Computed values

When HfZr3O8 (P4/mmm) (at a pressure of 3 GPa) is calculated with r²SCAN, the calculated Eg^dir is 3.951 eV. When SnZrS2Se2 (P3m1) (under uniaxial strain of +2% in the [1-100] direction) is calculated with HSE06@PBE, the calculated Eg^dir is 2.004 eV. When Ge3SiO8 (C2/m) (+1.5% shear, axes [100] and [010]) is calculated with r²SCAN, the calculated Eg^dir is 3.033 eV. When Ga6In2Se5S3 (P3m1) (biaxially strained by -2.25% in the (0001) plane) is calculated with GLLB-SC, the calculated Eg^dir is 2.053 eV.